Calculated properties

DFT-r2SCAN gives a (11-20)-oriented SrCa2Zn2Si2 surface (space group #166) (thickness t = 10.4 Å) an electronic density of states near the Fermi level (within about 0.2 eV) of 0.538 states/eV per atom.